We ran GGA-PBEsol on Hf<sub>6</sub>GeAs<sub>2</sub> (P-6) and found that its volume is 18.7 Å³/atom.

We ran HSE06 on Cs<sub>2</sub>MgIBr<sub>3</sub> (Immm) (P = 1.5 GPa) and found that its calculated band gap is 4.47 eV.

When InBi (P21/m) is calculated with r²SCAN, the density of states within about 0.4 eV of the Fermi level is 0.470 states/eV per atom.

We ran r²SCAN on Mn<sub>3</sub>B<sub>2</sub> (P4/mbm) (P = 6 GPa) and found that its net moment is 1.05 μB/atom.

When CoNi<sub>4</sub> (R-3m) ([0001] axis strained uniaxially by +1.2%) is calculated with EAM (force field), the energy relative to the unstrained cell is 1.573 meV/atom and the uniaxial stress, positive in tension is 3.792 GPa.

When In4Al2P5As (P3m1) (on the lattice of In4Ga2P5As) is calculated with GW (G0W0 from r2SCAN), the calculated smallest direct gap is 1.563 eV.

We ran HSE06 on Ru<sub>2</sub>RhAl<sub>4</sub> (R-3m) and found that its density of states within about 0.2 eV of the Fermi level is 0.240 states/eV per atom.

When ZrPdAl (Imma) is calculated with AM05, the density of states within about 0.2 eV of the Fermi level is 1.083 states/eV per atom.

We ran PET-MAD-S 1.6+D3(BJ) (machine-learned potential) on In<sub>4</sub>Ga<sub>2</sub>Te<sub>3</sub>Se<sub>3</sub> (P3m1) and found that its bulk modulus is 22 GPa.

We ran GGA-PBEsol on BaSrCl4 (P4/mmm) (+1.6% biaxial strain in the (110) plane) and found that its mean electron mass is 0.50 m_e.

We ran GGA-PBEsol on Ba6Bi3S2 (I4/mmm) and found that its volume is 42.6 Å³/atom.

When SrMnNiGa<sub>2</sub> (C2) is calculated with r²SCAN, the calculated band gap is 0.00 eV.